formula & system & functional & remark & number of broken back bonds in the cell \\
\hline
bare Pt(111) following hydrogen adsorption, 15.0 × 10¹⁴ cm⁻² H added & periodic surface cell, 0.80 nm² in area & r2SCAN+rVV10 & a rebuilt layer, which a real surface needn't reach; r2SCAN+rVV10's magnetism here may be an artefact & 12 \\
hydroxylated m-HfO2(-111) (2.3 terminal and 2.3 bridging OH nm⁻²) after exchange of 0.8 OH nm⁻² for F & periodic surface cell, 1.31 nm² in area & r2SCAN+rVV10 & - & 0.0 \\
H-adsorbed β-Ga2O3(010) (rearranged, initially bare, 7.3 atoms/nm²) & periodic surface cell, 1.37 nm² in area & r2SCAN+rVV10 & a rebuilt layer, which a real surface needn't reach & 14 \\
bare Ir(111) following hydrogen adsorption, 1.3 × 10¹⁴ cm⁻² H added & periodic surface cell, 0.76 nm² in area & r2SCAN+rVV10 & - & 0.0 \\
initially bare m-ZrO2(-111) after adsorption of 6.8 HBr/nm² & periodic surface cell, 1.33 nm² in area & r2SCAN+rVV10 & a rebuilt layer, which a real surface needn't reach & 6 \\
chlorine-exchanged hydroxylated α-Al2O3(0001) (15.3 bridging OH nm⁻², 15.3 nm⁻² of them replaced by Cl) & periodic surface cell, 1.37 nm² in area & r2SCAN+rVV10 & a rebuilt layer, which a real surface needn't reach & 11 \\
Si(111)-Cl surface with 10.4 nm⁻² of additional adsorbed Cl on top of one Cl per top Si atom & periodic surface cell, 1.15 nm² in area & r2SCAN+rVV10 & a rebuilt layer, which a real surface needn't reach & 9 \\
hydroxylated wurtzite ZnO(0001) with 5.6 bridging OH per nm², after replacing 0.9 OH per nm² by Cl & periodic surface cell, 1.08 nm² in area & r2SCAN+rVV10 & a rebuilt layer, which a real surface needn't reach; the polar slab has an unscreened field & 2 \\